Simulation summary

harmonic transition-state theory on rev-vdW-DF2 run on the reaction HCOOH* + F* → HCOO* + HF* on Ir(100) (remark: this method missed its lab check on barriers; a lower minimum lies just before the saddle) finished: log10 of the forward reaction rate per site in s⁻¹ at unit coverages and 200 °C = 13.0, log10 of the forward reaction rate per site in s⁻¹ at unit coverages and 300 °C = 12.7, log10 of the forward reaction rate per site in s⁻¹ at unit coverages and 400 °C = 12.5
HSE06 run on tetragonal hafnium(IV) oxide, Ir(Hf) (remark: this charge state isn't settled) finished: nearest-neighbour Ir–O distance, charge state -3 = 2.01 Å, distance of the Ir atom from the lattice site, charge -3 = 1.21 Å
r²SCAN on r²SCAN+rVV10 geometries run on α-cristobalite SiO2(101) slab with single (Q3) silanols at a coverage of 4.9 nm⁻², C atom (in a molecule with no bond to the surface; bonded to 3 H and O; one of 3 alike) of intact adsorbed SiMe(OMe)3, adsorbate coverage of 0.61 per nm² finished: Bader effective charge of carbon in the ground state = 0.46 e, QTAIM charge of C in the presence of the core hole, including the hole's charge = -0.56 e, extra electrons in the adsorbate's Bader volumes with the core hole relative to the ground state (overestimate of charge transfer) = 0.06, max–min spread in initial-state C 1s chemical shifts among like atoms = 0.12 eV
HSE06 run on interstitial O near the interface of amorphous HfO2 on amorphous In3GaZn2O8, 5.8 Å into the amorphous In3GaZn2O8 from interface 2, bonded to 1 O at charge +2, bonded to 1 Ga + 2 In + 1 Zn at charge -2, Fermi level at the VBM of amorphous In3GaZn2O8, against O2 molecules (remark: one site in one model; the defect moves or rebonds away from this site; its depth differs with its charge; not checked against measurements) finished: formation energy (q = -1) = 3.07 eV
optB88-vdW//rev-vdW-DF2 run on cyclo[CH(CH3)CH2N(CH3)2SiHO]* → cyclo[CH(CH3)CH2N(CH3)2SiO]* + H* on Ni(111) (remark: the same calculation in rev-vdW-DF2 missed its lab check) finished: reaction barrier measured from the adsorbed reactant = 0.01 eV
r²SCAN+rVV10 run on diarsenic triselenide (space group C2/m, #12), Sr(As), at the 4i position with 3 Se nearest neighbours at 2.47 Å on average finished: QTAIM charge of the Sr atom with the defect in the -1 charge state = 1.46 e
PBE0-D3(BJ)/SMD//B3LYP-D4 run on aqueous cleavage of the Sn-O bond of Sn(OH)3-OZn(OH)(H2O)2 (a cluster model of an oxide of In, Ga, Zn or Sn, such as IGZO or ITO) by H2O2 (keeping its O-O bond), explicit solvation by 3 further H2O, 1 mol dm⁻³ etchant, mechanism in which the metal first coordinates the new ligand (remark: this method missed its lab check; includes the metal's uptake of water; the metal may hold too few waters; forms with a further bridge, which can be much lower, were left out) finished: ΔG of TS1 for Sn-O bond formation at 25 °C with respect to the separate reactants = -58.4 kJ mol⁻¹, Gibbs free energy at 25 °C of intermediate Int1 (after the metal binds a new ligand other than water, before bond cleavage) referenced to the infinitely separated reactants = -81.0 kJ mol⁻¹, ΔG(TS2, 2 H transfers) vs. separated reactants at 25 °C = -61.6 kJ mol⁻¹, Gibbs free energy of the second intermediate (bond intact, new non-water ligand on the metal) relative to the separated reactants at 25 °C = -91.5 kJ mol⁻¹
RPA@PBEsol//r²SCAN+rVV10 run on clean p(2×2)-reconstructed Ge(100) surface with asymmetric (buckled) dimers after uptake of 9.4 S atoms/nm², reaction H2S(g) → S(surface) + H2(g), lateral cell area of 1.28 nm² (remark: r2SCAN+rVV10 missed its lab check on metals; a rebuilt layer, which a real surface needn't reach) finished: mean energy change of the reaction on going from zero to this coverage = -0.81 eV
ωB97M-V/C-PCM//B3LYP-D4 run on aqueous SiF3-OSiH3 + HF2⁻ reaction (Si–O cleavage, SiO2 cluster model), with 2 extra explicit water molecules and 1 M etchant, via an associative route (remark: this method missed its lab check; rough, as its top isn't a saddle) finished: effective activation Gibbs energy at 25 °C (maximum rise above the lowest preceding minimum, reactants included) = 30.7 kJ mol⁻¹, log10 of the Eyring rate constant per bond (s⁻¹) at 25 °C and 1 M etchant = 7.4
LC-ωPBE-D3(BJ)/SMD//B3LYP-D4 run on the aqueous cleavage of the Si-N bond of Si(NH2)F2-N(SiH3)2 (a cluster model of silicon nitride) by OH⁻ with N(CH3)4⁺, 3 further explicit waters, etchant at 1 mol/L, its parts already together, associative path (remark: this method missed its lab check; the change with temperature is unreliable; ωB97M-V's Si-N barriers are far below those from measured etch rates) finished: log10 of the reaction rate per bond in 1/s from the Eyring equation at 80 °C with the preassociated etchant complex at 1 M = 3.2
DD-PBE0 on HSE06 geometries run on hafnium zirconate (space group Pc, #7), W(Hf)–Va(O) complex, polar orthorhombic phase, Hf and Zr in alternate (001) planes, charge +1, spin 1/2, on the O site with 2 Hf and 2 Zr at a mean 2.19 Å, about C1 symmetry, nucleus: O with 1 W at 2.14 Å, 2 Zr at 2.16 to 2.23 Å, 1 Hf at 2.17 Å and 1 O at 2.45 Å, 2.14 Å from the atom with the most spin finished: isotropic ¹⁷O hyperfine constant A_iso = 2.47 MHz, uniaxial hyperfine constant b of the oxygen-17 nucleus (A∥ = a + 2b) = -3.25 MHz, ¹⁷O C_Q = -3.27 MHz, net spin within the atom's Voronoi cell = 0.032 electrons
ωB97M-V/SMD//B3LYP-D4 run on aqueous reaction Si(NH2)F2-N(SiH3)2 + HF + HCl (Si–N cleavage, silicon nitride cluster model), 3 additional explicit water molecules, 1 M preassociated etchant, associative pathway (remark: this method missed its lab check; a structure keeps a stray imaginary mode) finished: electronic energy of the fifth saddle point (breaking of the silicon–nitrogen bond) measured from the separated-reactant limit = -140.0 kJ mol⁻¹